{"compound": "SnO2 (P42/mnm) with W on 3.12% of the Sn sites (8.6×10²⁰ cm⁻³)", "system": "periodic array of neutral dopants, at the undoped r2SCAN lattice, no spin-orbit coupling", "method": "TASK on r2SCAN geometries", "remark": "not checked against measurements; dopant states pin the Fermi level, so the carrier count is an estimate", "mean energy of the third-lowest majority-spin W d level in the conduction band (above the valence band edge) [eV]": 3.83, "bottom of the third-lowest majority-spin W d level in the conduction band (above the valence band edge) [eV]": 3.82, "top of the third-lowest majority-spin W d level in the conduction band (above the valence band edge) [eV]": 3.84, "filling of the third-lowest majority-spin W d level in the conduction band [%]": 0.0, "share on W of the third-lowest majority-spin W d level in the conduction band [%]": 75}
{"compound": "InGaZnO4 (R3m) with W on 25% of the Ga sites (3.1×10²¹ cm⁻³)", "system": "crystal with Ga and Zn in separate layers, periodic array of neutral dopants, at the undoped r2SCAN lattice, site symmetry m, no spin-orbit coupling", "method": "HSE06 on r2SCAN geometries", "remark": "not checked against measurements; another form is close in energy, and other methods may prefer it; dopant states pin the Fermi level, so the carrier count is an estimate", "mean energy of the third-lowest majority-spin W d level in the conduction band (above the valence band edge) [eV]": 5.22, "bottom of the third-lowest majority-spin W d level in the conduction band (above the valence band edge) [eV]": 5.15, "top of the third-lowest majority-spin W d level in the conduction band (above the valence band edge) [eV]": 5.31, "filling of the third-lowest majority-spin W d level in the conduction band [%]": 0.0, "share on W of the third-lowest majority-spin W d level in the conduction band [%]": 57}